Calculated properties

formula, space group, case, method, result
hydroxylated bixbyite Y₂O₃(111) surface with 3.1 bridging OH groups per nm², -, surface O atom (bonded to H and 3 Y; 0.1 Å below the surface's top heavy atom; one of 3 alike), r2SCAN+rVV10, d(O–H) 0.96 angstrom; shortest O–Y bond 2.40 angstrom; maximum O–Y bond length 2.47 angstrom
Nb2B3, Cmcm, -, RPBE, unit-cell parameter a 3.3285 angstrom; lattice constant b 19.6218 angstrom; lattice parameter c 3.1475 angstrom